First-principles data

CuAl2 [P4/mmm] by r2SCAN -> average DOS within approximately ±0.2 eV of the Fermi level 0.264 states/eV per atom, average Fermi velocity 10.88 10⁵ m/s
AlB5N6 [Cm], (001)-plane biaxial strain: +1.6% by MACE-MPA-0 (machine-learned potential) -> volume 6.8 Å^3/atom